First-principles data

According to MS-B86bl, a substitutional Si impurity at the Se site (Si_Se) (site 4 of 4) in 4Ha-NbSe2 (3.12% Si) (remark: doubtful: the cells may differ in a second way, such as a distortion that only some of them made, so their differences needn't come from the stated change) has a DOS within ~0.4 eV of EF of 0.628 states/eV per atom.

At the PET-OMat-S (machine-learned potential) level, a neutral missing Pt atom (v_Pt) in PtSSe in P-3m1, trigonal (24-atom cell, from the pure elements) (remark: doubtful: it includes the strain energy of another functional's geometry) shows a ΔEf of 3.22 eV.

At the r²SCAN level, neutral interstitial N (N_i) in ScYN2 in R3m, rhombohedral (48-atom cell) shows a total spin moment ms of the cell of 1 μB.

At the PET-MAD-S 1.6 (machine-learned potential) level, Mg3ZnCd6S2Te8 in P1 shows a G_VRH of 14.81 GPa, a VRH-averaged elastic modulus E of 39.66 GPa, a max. Γ phonon freq. (computed cell) of 333.7 cm^-1, a Mg2Cd3STe4–Zn2Cd3STe4 mixing energy (Imm2 endmembers as reference) of 0.842 meV/atom, a polycrystalline Poisson's ratio ν (Hill average) of 0.339 and a longitudinal wave velocity of the polycrystalline aggregate of 3.494 km s⁻¹.

At the rev-vdW-DF2 level, a two-dimensional (2D) nanosheet of LiC12 in P6/mmm, hexagonal (3 layers) shows a DOS within ~0.2 eV of EF of 0.138 states/eV per atom.

According to rSCAN, TaCa3N3 in Cmcm, orthorhombic (remark: doubtful: it includes the strain energy of another functional's geometry) has an E_f of -1.28 eV per atom.

At the r2SCAN+SOC level, the (11-20) surface of Ta2TiSiC4 in P3m1 (6.5 Å film) shows a WF of 3.83 eV.

At the r²SCAN level, a substitutional Cd impurity at the Ga site (Cd_Ga) in GaPt6Cr in P4/mmm, tetragonal (1 in 4) shows a substitution energy of 0.78 eV.